{"compound": "a-InGaZnO4 cooled at a rate of 270 × 10¹² K/s", "system": "O atom (bonded to 1 In, 1 Ga and 2 Zn; 3.51 Å from the defect) at an O vacancy (charge 0; the missing O was bonded to 2 In and 2 Zn; nearest metals Zn at 1.7 Å, In at 1.9 Å, In at 2.1 Å, Zn at 2.6 Å and Zn at 3.2 Å)", "method": "LAK on r2SCAN geometries", "remark": "such values missed their lab check; a learned potential made the glass", "quadrupole coupling C_Q of ¹⁷O [MHz]": 2.56}
{"compound": "amorphous InGaZnO_x (In/Ga/Zn molar ratio 4/2/3)", "system": "O atom (bonded to 3 In and 1 Ga; 3.91 Å from the defect) at interstitial H (charge -1; as H on metal; nearest metals Zn at 1.7 Å, Zn at 1.8 Å, In at 2.4 Å, In at 3.2 Å and Ga at 3.2 Å)", "method": "HSE06 on r2SCAN geometries", "remark": "such values missed their lab check; a learned potential made the glass; usually not the lowest form at this charge; includes a lasting rearrangement of the glass; the sign means little, as η is near 1", "quadrupole coupling C_Q of ¹⁷O [MHz]": 1.66}
{"compound": "amorphous Ga-Zn oxide (Ga:Zn = 1:1)", "system": "O atom (bonded to 3 Ga; 2.60 Å from the defect) at an O vacancy holding one H (charge +1; as H on metal; the missing O was bonded to 3 Ga; nearest metals Ga at 1.7 Å, Ga at 2.0 Å, Ga at 2.7 Å, Zn at 3.2 Å and Zn at 3.2 Å)", "method": "LAK on r2SCAN geometries", "remark": "such values missed their lab check; a learned potential made the glass", "quadrupole coupling C_Q of ¹⁷O [MHz]": 4.48}
{"compound": "indium gallium oxide (amorphous, 1 In per 1 Ga)", "system": "O atom (bonded to 2 In and 1 Ga; 3.38 Å from the defect) at interstitial H (charge -1; as a hydroxyl; nearest metals In at 2.7 Å, In at 2.7 Å, Ga at 2.9 Å, In at 3.0 Å and In at 3.0 Å)", "method": "r2SCAN", "remark": "such values missed their lab check; a learned potential made the glass; metals trap two of the electrons, and in HSE06 such forms are almost never as stable as charge +1", "quadrupole coupling C_Q of ¹⁷O [MHz]": 4.32, "field-gradient asymmetry η": 0.64}
{"compound": "amorphous In-Ga-Zn oxide (In:Ga:Zn = 1:1:2)", "system": "O atom (bonded to 2 In and 2 Zn at 1.99 to 2.12 Å), defect-free, quenched sample 6", "method": "LAK on r2SCAN geometries", "remark": "such values missed their lab check; a learned potential made the glass", "quadrupole coupling C_Q of ¹⁷O [MHz]": -1.04}
{"compound": "amorphous InGaZnO_x (In/Ga/Zn molar ratio 4/1/1)", "system": "O atom (bonded to 2 In and 1 Ga; 1.81 Å from the defect) at interstitial H (charge -1; as a hydroxyl; nearest metals Zn at 2.3 Å, Ga at 2.5 Å, In at 2.5 Å, Zn at 2.7 Å and Ga at 2.8 Å)", "method": "LAK on r2SCAN geometries", "remark": "such values missed their lab check; a learned potential made the glass; it may ionize in a larger cell; metals trap two of the electrons, and in HSE06 such forms are almost never as stable as charge +1; the sign means little, as η is near 1", "quadrupole coupling C_Q of ¹⁷O [MHz]": 3.64}
{"compound": "amorphous In-Ga-Zn oxide (In:Ga:Zn = 2:2:1)", "system": "O atom (bonded to 1 In, 1 Ga and 1 Zn at 1.80 to 2.15 Å), defect-free, quenched sample 7", "method": "r2SCAN", "remark": "such values missed their lab check; a learned potential made the glass; the sign means little, as η is near 1", "quadrupole coupling C_Q of ¹⁷O [MHz]": 4.77, "field-gradient asymmetry η": 0.94}
{"compound": "amorphous In-Ga-Zn oxide (In:Ga:Zn = 1:1:4)", "system": "O atom (bonded to 2 Ga and 1 Zn; 2.90 Å from the defect) at an O vacancy holding two H (charge +2; as one H on metal and a hydroxyl; the missing O was bonded to 2 Ga and 1 Zn; nearest metals Ga at 1.8 Å, Zn at 1.9 Å, Ga at 2.0 Å, Ga at 3.2 Å and Ga at 3.4 Å)", "method": "HSE06 on r2SCAN geometries", "remark": "such values missed their lab check; a learned potential made the glass", "quadrupole coupling C_Q of ¹⁷O [MHz]": 4.96}
{"compound": "amorphous InGaZnO_x (In/Ga/Zn molar ratio 3/2/1)", "system": "O atom (bonded to 3 In; 3.48 Å from the defect) at interstitial H (charge -1; as a hydroxyl; nearest metals Zn at 2.3 Å, In at 2.5 Å, Ga at 2.6 Å, In at 2.8 Å and In at 3.4 Å)", "method": "HSE06 on r2SCAN geometries", "remark": "such values missed their lab check; a learned potential made the glass; it may ionize in a larger cell; metals trap two of the electrons, and in HSE06 such forms are almost never as stable as charge +1", "quadrupole coupling C_Q of ¹⁷O [MHz]": 5.32}
{"compound": "amorphous InGaZnO_x (In/Ga/Zn molar ratio 3/1/2)", "system": "O atom (bonded to 2 In and 1 Ga; 3.43 Å from the defect) at an O vacancy (charge +2; the missing O was bonded to 1 In, 2 Ga and 1 Zn; nearest metals Zn at 2.0 Å, In at 2.1 Å, Ga at 2.2 Å, Ga at 2.3 Å and In at 3.7 Å)", "method": "r2SCAN", "remark": "such values missed their lab check; a learned potential made the glass; includes a lasting rearrangement of the glass", "quadrupole coupling C_Q of ¹⁷O [MHz]": 5.21, "field-gradient asymmetry η": 0.38}
{"compound": "amorphous InGaZnO_x (In/Ga/Zn molar ratio 3/1/1)", "system": "O atom (bonded to 2 In and 2 Ga; 3.76 Å from the defect) at an O vacancy holding one H (charge +1; as H on metal; the missing O was bonded to 1 In and 3 Zn; nearest metals In at 2.0 Å, Zn at 2.1 Å, Zn at 2.2 Å, Zn at 2.7 Å and Zn at 3.2 Å)", "method": "r2SCAN", "remark": "such values missed their lab check; a learned potential made the glass", "quadrupole coupling C_Q of ¹⁷O [MHz]": 3.65, "field-gradient asymmetry η": 0.23}
{"compound": "amorphous In2O3", "system": "O atom (bonded to 4 In at 2.18 to 2.34 Å), defect-free, quenched sample 3", "method": "r2SCAN", "remark": "such values missed their lab check; a learned potential made the glass", "quadrupole coupling C_Q of ¹⁷O [MHz]": 1.99, "field-gradient asymmetry η": 0.43}